An O atom (bonded to 3 Al at 1.71 to 1.95 Å; 2.1 Å from the defect's centre; 0.9 Å into the amorphous Al2O3 from the interface) at an O vacancy (charge +2; 1.9 Å into the amorphous Al2O3 from the interface) in a stack of amorphous Al2O3 on β-Ga2O3(-201) was studied in PBEsol ΔSCF on HSE06 geometries (remark: atoms' shifts narrowly missed their lab check; one small model of the interface; the glass has partly ordered; includes this model's interface dipole), where its ΔE$_B$(O 1s) relative to the mean line in defect-free β-Ga$_2$O$_3$ equals 0.78 eV, its initial-state part of the O 1s shift (relative to the mean line inside the β-Ga2O3 without the defect) equals -0.08 eV and its final-state (screening) part of the O 1s shift (relative to the mean line inside the β-Ga2O3 without the defect) equals 0.86 eV. An O atom (bonded to 3 Si at 1.77 to 1.93 Å; 2.6 Å from the defect's centre; 0.6 Å into the Si from the interface) at interstitial H (charge +1; 0.1 Å into the Si from the interface) in a stack of Si$_4$O$_5$N$_2$ on (001) silicon was studied in r2SCAN ΔSCF on HSE06 geometries (remark: atoms' shifts narrowly missed their lab check; one small model of the interface; includes a wider rearrangement of the stack; atoms move off their sites), where its O 1s core-level shift relative to the same atom in the defect-free structure equals 1.80 eV. Within HSE06 ΔSCF, an O atom (bonded to 3 Si at 1.76 to 1.87 Å; 2.6 Å from the defect's centre; 1.6 Å into the Si0.5Ge0.5 from the interface) at interstitial H (charge +1; 0.4 Å into the amorphous SiO2 from the interface) in a stack of SiO2 on Si0.5Ge0.5(001) strained to Si (remark: atoms' shifts narrowly missed their lab check; one small model of the interface; the alloy is an ordered stand-in; includes a wider rearrangement of the stack; includes this model's interface dipole) is found to have a ΔBE(O 1s) vs. the interior mean of defect-free amorphous SiO$_2$ of 0.50 eV. An O atom (neighbours Zn at 1.86 Å (which has 4 O), In at 2.03 Å (5 O), In at 2.12 Å (5 O); 2.11 Å from the defect) at an O vacancy (charge +2; the missing O was bonded to 3 In; nearest metals In at 2.1 Å, In at 2.1 Å, In at 2.7 Å, Zn at 3.0 Å and In at 3.8 Å) in amorphous In-Zn mixed oxide with a molar In-to-Zn ratio of 5:1 was studied in LAK ΔSCF on r2SCAN geometries (remark: not checked against measurements; a learned potential made the glass; without the cell's charged background, about 0.2 eV higher per unit of positive charge), where its core-electron binding energy shift ΔCEBE of O 1s from the O mean in the defect-free film equals 0.63 eV. Within LAK ΔSCF on r2SCAN geometries, an O atom (of a hydroxyl; neighbours Zn at 2.05 Å (which has 4 O), Zn at 2.08 Å (4 O), In at 2.48 Å (5 O); H at 0.968 Å; 0.97 Å from the defect) at an O vacancy holding two H (charge +2; as one H on metal and a hydroxyl; the missing O was bonded to 1 In, 1 Ga and 2 Zn; nearest metals Ga at 1.9 Å, Zn at 2.0 Å, In at 2.6 Å, Ga at 3.3 Å and Zn at 3.5 Å) in In-Ga-Zn oxide (amorphous, 1:1:4 metal atomic ratio) (remark: a learned potential made the glass; the structure isn't a minimum in HSE06; without the cell's charged background, about 0.2 eV higher per unit of positive charge) is found to have a core-electron binding energy shift ΔCEBE of O 1s from the O mean in the defect-free film of 2.07 eV. An O atom (bonded to 2 Al at 1.73 to 1.80 Å and 1 Ga at 2.15 Å; 0.3 Å into the amorphous Al2O3 from the interface) in a stack of Al$_2$O$_3$ on the Ga-terminated (001) face of GaSb was studied in r2SCAN ΔSCF on HSE06 geometries (remark: atoms' shifts narrowly missed their lab check; one small model of the interface), where its O 1s binding energy shift relative to the average inside the amorphous Al$_2$O$_3$ equals -0.88 eV. An O atom (bonded to 4 Al at 1.89 to 2.03 Å; 2.3 Å from the defect's centre; 3.1 Å into the amorphous Al2O3 from the interface at the N face (000-1) of Al0.25Ga0.75N) at an O vacancy (charge +2; 1.7 Å into the amorphous Al2O3 from the interface at the N face (000-1) of Al0.25Ga0.75N) in a stack of Al$_2$O$_3$ on (0001) Al$_{0.25}$Ga$_{0.75}$N was studied in r2SCAN ΔSCF on HSE06 geometries (remark: atoms' shifts narrowly missed their lab check; one small model of the interface; the glass has partly ordered; includes a wider rearrangement of the stack), where its ΔBE(O 1s) vs. the interior mean of defect-free amorphous Al$_2$O$_3$ equals 2.42 eV. Within r2SCAN ΔSCF, an O atom (neighbours In at 2.03 Å (which has 5 O), In at 2.07 Å (5 O), In at 2.10 Å (6 O); 2.58 Å from the defect) at an O vacancy with one H 4.6 Å away (charge +1; as H on metal; the missing O was bonded to 1 In and 3 Zn; the metals nearest to the vacant site are Zn at 1.9 Å, Zn at 2.3 Å, In at 2.6 Å, Zn at 2.9 Å and Ga at 3.2 Å) in amorphous InGaZnO$_4$ cooled from the melt at 270 K/ps (remark: not checked against measurements; a learned potential made the glass; includes a lasting rearrangement of the glass; without the cell's charged background, about 0.2 eV higher per unit of positive charge) is found to have a core-electron binding energy shift ΔCEBE of O 1s from the O mean in the defect-free film of -0.68 eV. Within HSE06 ΔSCF on r2SCAN geometries, an O atom (of a hydroxyl; neighbours Ga at 1.95 Å (which has 5 O), Zn at 1.97 Å (4 O); H at 0.990 Å; 0.99 Å from the defect) at interstitial H (charge +1; as a hydroxyl; nearest metals Zn at 2.2 Å, Zn at 2.6 Å, Ga at 2.7 Å, Ga at 2.8 Å and In at 2.9 Å) in In-Ga-Zn oxide (amorphous, 1:2:1 metal atomic ratio) (remark: a learned potential made the glass; without the cell's charged background, about 0.2 eV higher per unit of positive charge) is found to have a core-electron binding energy shift ΔCEBE of O 1s from the O mean in the defect-free film of 1.10 eV. Within r2SCAN ΔSCF on HSE06 geometries, an O atom (bonded to 2 Si at 1.72 to 1.75 Å and 1 Al at 1.99 Å; 5.5 Å from the defect's centre; 0.1 Å into the amorphous Al2O3 from the interface) at interstitial H (charge +1; 1.5 Å into the amorphous Al2O3 from the interface) in a stack of Al$_2$O$_3$ on (001) silicon (remark: atoms' shifts narrowly missed their lab check; one small model of the interface) is found to have a ΔBE(O 1s) vs. the interior mean of defect-free amorphous Al$_2$O$_3$ of 1.12 eV. Within LAK ΔSCF on r2SCAN geometries, an O atom (neighbours Zn at 1.83 Å (which has 3 O), Zn at 1.90 Å (4 O), Zn at 1.98 Å (4 O); 2.98 Å from the defect) at an O vacancy (charge +2; the missing O was bonded to 4 Zn; nearest metals Zn at 1.9 Å, Zn at 2.1 Å, Zn at 2.4 Å, Zn at 3.0 Å and Zn at 3.3 Å) in amorphous Ga-Zn mixed oxide with a molar Ga-to-Zn ratio of 1:2 (remark: not checked against measurements; a learned potential made the glass; without the cell's charged background, about 0.2 eV higher per unit of positive charge) is found to have a core-electron binding energy shift ΔCEBE of O 1s from the O mean in the defect-free film of -0.75 eV. An O atom (neighbours Ga at 1.91 Å (which has 4 O), In at 2.10 Å (5 O), In at 2.17 Å (6 O), Zn at 2.19 Å (5 O); 2.64 Å from the defect) at an O vacancy holding one H (charge -1; as H on metal; the missing O was bonded to 1 In, 2 Ga and 1 Zn; nearest metals Ga at 1.6 Å, Ga at 1.8 Å, Zn at 2.5 Å, In at 2.8 Å and Ga at 3.3 Å) in amorphous In-Ga-Zn oxide (In:Ga:Zn = 2:3:1) was studied in HSE06 ΔSCF on r2SCAN geometries (remark: not checked against measurements; a learned potential made the glass; metals trap two of the electrons, and in HSE06 such forms are almost never as stable as charge +1; without the cell's charged background, about 0.2 eV higher per unit of positive charge), where its core-electron binding energy shift ΔCEBE of O 1s from the O mean in the defect-free film equals -0.93 eV. A Cd-on-Hf substitution (CdHf) in m-HfO$_2$ (charge 0, atom: O with 1 O at 1.49 Å and 3 Hf at 2.21 to 2.27 Å, 4.5 Å from the defect) was studied in HSE06 ΔSCF on r2SCAN geometries (remark: such values missed their lab check), where its O 1s XPS chemical shift vs. the equivalent site in the defect-free crystal equals 3.21 eV and its O 1s XPS chemical shift vs. the mean of all oxygen sites in the defect-free crystal equals 2.95 eV. Within HSE06 ΔSCF on r2SCAN geometries, an O atom (of a hydroxyl; neighbours Ga at 1.88 Å (which has 3 O), Ga at 1.96 Å (5 O); H at 0.987 Å; 0.99 Å from the defect) at interstitial H (charge -1; as a hydroxyl; nearest metals Zn at 2.4 Å, Ga at 2.5 Å, Ga at 2.5 Å, Ga at 2.6 Å and Zn at 3.3 Å) in amorphous In-Ga-Zn oxide (In:Ga:Zn = 2:1:3) (remark: a learned potential made the glass; metals trap two of the electrons, and in HSE06 such forms are almost never as stable as charge +1; includes a lasting rearrangement of the glass; without the cell's charged background, about 0.2 eV higher per unit of positive charge) is found to have a core-electron binding energy shift ΔCEBE of O 1s from the O mean in the defect-free film of 0.70 eV. Within PBEsol ΔSCF on r2SCAN+rVV10 geometries, an O atom (bonded to H and C, and to La of the surface) of intact adsorbed acetic acid on bare hexagonal La2O3(0001) (coverage 0.83 per nm²) (remark: its lab check passed, but had no case like this; the substrate's O line converged slowly; at best metastable, as a reacted form is lower; a little less sure, as it converged slowly) is found to have a binding energy offset of the oxygen 1s photoemission peak from the substrate's own peak of 3.56 eV. Within HSE06 ΔSCF on r2SCAN geometries, the O atom (of those within 4 Å) whose 1s level changes most at interstitial H (charge -1) in In-Ga-Zn oxide (amorphous, 3:1:1 metal atomic ratio) (remark: not checked against measurements; a learned potential made the glass; without the cell's charged background, about 0.2 eV higher per unit of positive charge; some sites aren't minima in HSE06; some sites include a lasting rearrangement of the glass; most sites probably have a lower form) is found to have an average O 1s chemical shift from the mean oxygen binding energy in the defect-free film (32 sites) of -0.46 eV, a lowest O 1s core-level shift among 32 sites, relative to the mean O 1s binding energy of the defect-free film of -1.21 eV, an O 1s chemical shift with respect to the average O 1s binding energy in the defect-free film, highest of 32 sites of 0.72 eV, a mean O 1s binding-energy shift of the 3 sites coordinated by 2 In and 1 Ga, referenced to the mean for O in the defect-free film of -0.36 eV, a mean O 1s binding-energy shift of the 4 sites coordinated by 2 In and 1 Zn, referenced to the mean for O in the defect-free film of -0.87 eV and a mean O 1s binding-energy shift of the 3 sites coordinated by 3 In and 1 Zn, referenced to the mean for O in the defect-free film of -0.62 eV. Within HSE06 ΔSCF on r2SCAN geometries, the vacancy-Al pair (VY–AlY) in C-type Y$_2$O$_3$ (charge -3, on the Y site with 6 O at 2.28 Å and the Y site with 6 O at 2.25 to 2.33 Å, atom: O with 1 Al at 1.77 Å and 2 Y at 2.18 to 2.37 Å, 1.8 Å from the defect) (remark: such values missed their lab check) is found to have an O 1s core-level shift (CLS) referenced to the ideal bulk crystal of -0.98 eV. An O atom (bonded to 2 Si at 1.65 to 1.66 Å with an angle of 147°; 2.5 Å from the defect's centre; 1.2 Å into the amorphous SiO2 from the interface) at a Si dangling bond (backed by two Si and one Ge, a model of the Pb1 centre) with added OH (charge 0; 0.2 Å into the amorphous SiO2 from the interface) in a stack of SiO2 on Si0.75Ge0.25(001) strained to Si was studied in HSE06 ΔSCF (remark: atoms' shifts narrowly missed their lab check; one small model of the interface; the alloy is an ordered stand-in), where its O 1s core-level shift relative to the same atom in the defect-free structure equals 0.38 eV. Within PBEsol ΔSCF on r2SCAN geometries, Li on Zr's site in monoclinic ZrO2 (P21/c) (charge -1, atom: O with 1 O at 1.49 Å, 1 Li at 2.08 Å and 1 Zr at 2.17 Å, 2.1 Å from the defect) (remark: such values missed their lab check) is found to have an O 1s XPS chemical shift vs. the equivalent site in the defect-free crystal of 1.57 eV and an O 1s XPS chemical shift vs. the mean of all oxygen sites in the defect-free crystal of 1.35 eV. Within HSE06 ΔSCF on r2SCAN geometries, an O atom (neighbours Ga at 1.82 Å (which has 4 O), Ga at 1.89 Å (4 O), In at 2.08 Å (5 O); 3.35 Å from the defect) at an O vacancy holding one H (charge +1; as H on metal; the missing O was bonded to 1 In and 2 Ga; nearest metals Ga at 1.7 Å, Ga at 2.1 Å, In at 2.5 Å, Ga at 3.0 Å and Zn at 3.6 Å) in In-Ga-Zn oxide (amorphous, 3:2:1 metal atomic ratio) (remark: not checked against measurements; a learned potential made the glass; without the cell's charged background, about 0.2 eV higher per unit of positive charge) is found to have a core-electron binding energy shift ΔCEBE of O 1s from the O mean in the defect-free film of 0.20 eV. An O atom (bonded to 3 Zn at 1.91 to 2.21 Å and 1 In at 2.17 Å; 3.7 Å from the defect's centre; 2.8 Å into the amorphous InGaZn4O7 from the interface) at an O vacancy with added 2 H (charge +2; 1.4 Å into the amorphous InGaZn4O7 from the interface) in a stack of a-HfO$_2$-coated a-InGaZn$_4$O$_7$ was studied in PBEsol ΔSCF on HSE06 geometries (remark: atoms' shifts narrowly missed their lab check; one small model of the interface; includes a wider rearrangement of the stack; atoms move off their sites), where its O 1s core-level shift relative to the same atom in the defect-free structure equals 0.20 eV, its O 1s core-level shift in the initial-state approximation, with respect to the same atom in the absence of the defect equals 0.22 eV and its final-state contribution to the O 1s core-level shift relative to the same atom without the defect equals -0.02 eV. Within HSE06 ΔSCF on r2SCAN geometries, an O atom (of a hydroxyl; neighbours Zn at 2.03 Å (which has 5 O), In at 2.27 Å (6 O), In at 2.36 Å (5 O); H at 0.984 Å; 0.98 Å from the defect) at interstitial H (charge +1; as a hydroxyl; nearest metals Zn at 2.5 Å, Zn at 2.6 Å, Zn at 2.6 Å, In at 2.6 Å and In at 2.8 Å) in amorphous In-Zn oxide (In:Zn = 1:1) (remark: a learned potential made the glass; without the cell's charged background, about 0.2 eV higher per unit of positive charge) is found to have a core-electron binding energy shift ΔCEBE of O 1s from the O mean in the defect-free film of 1.20 eV. Within HSE06 ΔSCF on r2SCAN+rVV10 geometries, an O atom (in HO2; bonded to O, and to Zn of the surface; accepting an H bond from O) of reacted H2O2 (split into HO2 (on Zn) and H (on O)) on hydroxylated wurtzite ZnO(0001), with 5.6 bridging OH per nm² (coverage 0.92 per nm²) (remark: not checked against measurements; the slab has an unscreened polarization field; other products may be lower; less sure, as electrons probably drifted into a level that the hole pulls down) is found to have a shift in oxygen 1s binding energy from that of oxygen bonded to hydrogen and oxygen in H$_2$O$_2$ vapor of -6.18 eV. An O atom (bonded to 2 Al at 1.84 to 2.01 Å and 2 In at 2.06 to 2.29 Å; 4.4 Å from the defect's centre; 0.6 Å into the amorphous In3GaZn2O8 from the interface) at an O vacancy (charge +2; 1.2 Å into the amorphous Al2O3 from the interface) in a stack of a-Al$_2$O$_3$-coated a-In$_3$GaZn$_2$O$_8$ was studied in r2SCAN ΔSCF on HSE06 geometries (remark: atoms' shifts narrowly missed their lab check; one small model of the interface; includes a wider rearrangement of the stack), where its ΔBE(O 1s) vs. the interior mean of defect-free amorphous In$_3$GaZn$_2$O$_8$ equals 0.89 eV.